Within r2SCAN, tetragonal TaTiRuO₆ (P4₂nm) (biaxially strained by -1.5% in the (001) plane) is found to have a calculated Eg of 0.2 eV.